DFT results

Sc3AlO6 (R3, no. 146), pressurized to 9 GPa
functional: PBEsol
remark: doubtful
directionally averaged hole effective mass (harmonic mean): 1.267 m_0

C3H9ClPb (P21/m)
functional: LDA
remark: doubtful
directionally averaged hole effective mass (harmonic mean): 2.647 m_0

BiNbO4 (I41/amd)
functional: LDA
directionally averaged hole effective mass (harmonic mean): 0.647 m_0

SnGeSi4N8 (I-4)
functional: GFN1-xTB (tight binding)
directionally averaged hole effective mass (harmonic mean): 2.108 m_0
VRH shear modulus G: 70.97 GPa
Young's modulus E in the Hill approximation: 185.9 GPa
C11: 233.6 GPa
C12: 139.5 GPa